Formula & Symmetry & Functional & Piezoelectric coefficient e$_{33}$ along the direction of its maximum [C/m2] & Maximum longitudinal piezoelectric coefficient d$_{33}$ [pC/N] & Piezoelectric voltage coefficient g$_{33}$ along the direction of its maximum [mV m/N] & Largest shear piezoelectric strain constant [pC/N] & Hydrostatic charge constant (d$_h$) [pC/N] & Largest squared coupling factor of the longitudinal thickness mode [%] \\
\hline
Zn(OH)2 & P21 & r²SCAN+rVV10 & 0.48 & 8.4 & 129.9 & 21.0 & 3.0 & 2.9 \\